Simulation summary

magnesium oxide in Fm-3m, No. 225, point defect V_Mg, charge +1, spin 3/2, about C2v symmetry, nucleus: Mg with 6 O at 2.06 to 2.13 Å, 2.12 Å from the atom with the most spin, mean of 2 alike
functional: PBEsol on HSE06 geometries
remark: HSE06, which gave the structure, may spread the hole too far; the isotropic part lacks core polarization
²⁵Mg isotropic hyperfine coupling constant: 1.23 MHz
b(²⁵Mg) = (A∥ − a)/2: 0.07 MHz

4H-SiC in P63mc, Mg on Si's site next to interstitial H, 4H polytype, charge 0, spin 1/2, on the quasi-cubic site of Si, about C1 symmetry, nucleus: Mg with 1 H at 1.75 Å and 5 C at 2.00 to 2.60 Å, part of the defect, 2.07 Å from the atom with the most spin
functional: r²SCAN on HSE06 geometries
remark: rough, as it's sensitive to the k-mesh; the isotropic part lacks core polarization
²⁵Mg isotropic hyperfine coupling constant: 4.49 MHz
b(²⁵Mg) = (A∥ − a)/2: -3.66 MHz

α-alumina in R-3c, No. 167, H_i-Mg_Al complex, charge +2, spin 1, about C1 symmetry, nucleus: Mg with 6 O at 1.89 to 2.18 Å, part of the defect, 3.32 Å from the atom with the most spin
functional: DFT-HSE06
remark: the isotropic part lacks core polarization
²⁵Mg isotropic hyperfine coupling constant: 0.04 MHz
b(²⁵Mg) = (A∥ − a)/2: -0.08 MHz

monoclinic HfO2 in P21/c, Mg on Hf's site next to interstitial H, charge 0, spin 1/2, about C1 symmetry, nucleus: Mg with 6 O at 2.04 to 2.31 Å and 1 H at 2.09 Å, part of the defect, 2.56 Å from the atom with the most spin
functional: DFT-HSE06
remark: this charge is never the stable one; the isotropic part lacks core polarization
²⁵Mg isotropic hyperfine coupling constant: 1.95 MHz
b(²⁵Mg) = (A∥ − a)/2: -0.25 MHz